Simulation summary

r2SCAN-D4//PBE0-D3(BJ) predicts that the gas-phase reaction SiCl3N(CH3)2 → CH3NCH2 + SiHCl3 (remark: the same calculation in ωB97M-V missed its lab check on main-group barriers) has an activation enthalpy of an individual reaction step at 298 K of 300.8 kJ/mol.

PBE0-D3(BJ)//ωB97X-D3(BJ) predicts that the gas-phase oxidative addition Rh(hfac)(CO)2 + H2 → RhH2(hfac)(CO)2 (hfac: hexafluoroacetylacetonate) (remark: the same calculation in ωB97M-V missed its lab check on activation energies) has a H(TS) − H(separated reactants) at 298 K on the singlet (S = 0) surface of 86.6 kJ/mol.

optB88-vdW//PBE0-D3(BJ) gives the gas-phase reaction CH3CH2CH2N(CH3)CH3 → HN(CH3)2 + CH3CHCH2 (remark: the same calculation in ωB97M-V missed its lab check on main-group barriers) an activation enthalpy of an individual reaction step at 298 K of 262.4 kJ/mol.

CCSD(T)//PBE0-D3(BJ) gives the gas-phase reaction Cu(OEt) → Cu(OH) + C2H4 (remark: not checked against measurements) a single-step barrier height in enthalpy at 298 K of 219.2 kJ/mol.

CCSD(T)//PBE0-D3(BJ) predicts that the gas-phase reaction Ru(EtCp)Et(CO)2 + SiH4 → Ru(EtCp)H(CO)2 + SiH3Et (remark: not checked against measurements; oxidative addition wasn't searched) has a one-step barrier height in enthalpy at 298 K with respect to the free reactants of 311.1 kJ/mol.

ωB97M-V//PBE0-D3(BJ) gives the gas-phase reaction Ni(CH2CHCH2)2 → Ni + CH2CHCH2CH2CHCH2 (remark: this method missed its lab check on main-group barriers; the saddle lies below the separated products; the products need a change of spin) an activation enthalpy of an individual reaction step at 298 K of 138.0 kJ/mol.

r2SCAN-D4//PBE0-D3(BJ) gives the gas-phase reaction Zr(OEt)4 + H2O → Zr(OH)(OEt)3 + EtOH (remark: not checked against measurements; the saddle lies below the separated products; the reactants first form a complex; the barrier from the reactants' complex may be much higher) a one-step barrier height in enthalpy at 298 K with respect to the free reactants of -21.6 kJ/mol.

PW6B95-D3(BJ)//ωB97X-D3(BJ) predicts that the gas-phase oxidative-addition pathway from Ru(CO)₄ + NH₃ to RuH(NH₂)(CO)₄ (remark: the same calculation in ωB97M-V missed its lab check on activation energies) has a H(TS) − H(separated reactants) at 298 K on the singlet (S = 0) surface of 93.5 kJ/mol.